Simulation summary

Q: What does DFT-r2SCAN give for BeIr₄Si₂ (Pnma)?
A: The theoretical density is 15.64 g/cc, the ΔE vs. competing phases is 60 meV atom⁻¹, the atomisation energy per atom is 6.57 eV per atom and the density of states at the Fermi level is 0.19 per eV per atom.

Task: estimate the r2SCAN+rVV10 result for BiCu (Pmma).
Answer: bulk modulus 48 GPa

Task: estimate the r2SCAN+rVV10 result for Tl2SrSb4Si4O20 (P-31m).
Answer: magnetic moment 0.00 μB/atom

Q: What does DFT-r2SCAN give for SnTi₂SrO₆ (Fm3̄m)?
A: The volume per atom is 12.0 Å^3/atom.

Q: What does Boltzmann equation in PET-MAD, on a structure that the potential relaxed and DFT didn't give for Be₂SiS₄ (I4̄2m) (temperature: 300)?
A: The proportion of lattice thermal conductivity due to interband phonon tunnelling at 300 K (Boltzmann transport, machine-learned interatomic potential) is 0.39 %, the 4ph share of the total scattering rate of heat-carrying phonons at 300 K (phonon BTE with an ML potential) is 4.1 %, the κ-weighted median phonon MFP (MLIP, BTE, 300 K) is 120.4 nm, the κ_lat (a axis, 300 K, MLIP-BTE) is 32.27 W/(m·K), the BTE-calculated LTC along the b axis at 300 K using a machine-learning force field (MLFF) is 32.27 W/(m·K) and the κL along c at 300 K (MLIP-BTE) is 47.53 W/(m·K).

Q: What does r2SCAN+U give for W3SbO12(NO2) (R-3m)?
A: The ΔHf is -1.66 eV per atom.

Task: estimate the HSE06 with spin-orbit coupling result for SrPb2BiAuS5 (Cm).
Answer: overall uniaxial spin fraction at the conduction band minimum in HSE06 90 %, valley splitting at the valence band maximum (HSE06) 68 meV and HSE06+SOC band gap indirectness (E_dir − Eg) 0.16 eV

Task: estimate the DFT (LDA) result for BePdSi (P4/nmm).
Answer: volume per atom 12.2 Å^3/atom

Task: estimate the DFT-r2SCAN result for CsAuSi (P63/mmc).
Answer: bulk modulus 23 GPa

Q: What does r2SCAN+rVV10 give for a (100) slab of W₄Li₂O₈I₃Br₇ (P1̄)?
A: The ionisation energy is 6.26 eV.

Q: What does r2SCAN+rVV10 give for SbNOF6 (P-1) (no spin)?
A: The volume per atom is 13.3 Å^3/atom.

Task: estimate the DFT-r2SCAN result for Sc₆SeS₄ (C2/m).
Answer: calculated band gap 0.00 eV

Q: What does r2SCAN+U give for V₂CrAlO₈ (P1̄)?
A: The ΔE vs. competing phases is 23 meV atom⁻¹.

Task: estimate the DFT-r2SCAN result for InScSrO₄ (Pmc2₁).
Answer: electron Fröhlich coupling constant α 1.66, Fröhlich polaron binding energy for electrons 119.9 meV, phonon-renormalised electron mass (Fröhlich polaron) 0.602 m_e, dimensionless Fröhlich parameter α (holes) 6.33, average LO phonon energy 71 meV and clamped-ion dielectric constant ε∞ for polaron modeling 4.16

Q: What does r2SCAN+rVV10 give for a (213̄2) slab of In₂TlI₃ (P3̄m1)?
A: The ionisation energy is 5.40 eV.

Q: What does DFT-r2SCAN give for ScHS (P6̄m2) (carriers: holes, per-atom: 0.1)?
A: The superconducting Tc at 0.1 holes/atom (r2SCAN) is 14.8 K, the superconducting critical temperature Tc at a hole doping of 0.1 per atom (anisotropic theory, r2SCAN) is 15.3 K, the r2SCAN electron-phonon coupling constant λ at a doping of 0.1 holes per atom is 0.74 and the r2SCAN logarithmically averaged phonon energy ħω_log at a doping of 0.1 holes per atom is 34.0 meV.

Q: What does HSE06, on the structure from r2SCAN+U, of the electrons alone, at long wavelengths give for Nb₂NiO₆ (P2₁/c)?
A: The n is 2.255 and the Δn is 0.179.

Q: What does DFT-r2SCAN give for a (111) slab of AgMgLi₂ (Fm3̄m)?
A: The workfunction is 3.28 eV.

Q: What does r2SCAN+U+rVV10 give for VF₂ (P3̄m1)?
A: The ΔHf is -2.89 eV per atom.

Task: estimate the phonons at Γ and the response to a field (r2SCAN) result for Hg₃Ca₃Sb₄ (I4̄3d) (temperature: 300, bands: hse06, carriers: electrons, doping: 19).
Answer: εs (AMSET input) 47.9 and effective polar phonon frequency in energy units 10 meV

Q: What does DFT-HSE06 give for Hf2Zr6Ta2O21 (Ima2)?
A: The calculated direct band gap is 4.34 eV.

Q: What does DFT-r2SCAN give for Hf7TiO16 (P-4m2)?
A: The theoretical density is 9.89 g/cc and the atomisation energy per atom is 7.64 eV per atom.

Q: What does DFT-r2SCAN give for TcGe (Pnma)?
A: The shear modulus is 88 GPa and the E is 230 GPa.

Q: What does r2SCAN+rVV10 give for a (101̄1) slab of CaAs₂O₆ (P3̄1m)?
A: The surface formation energy is 1.03 J m-2.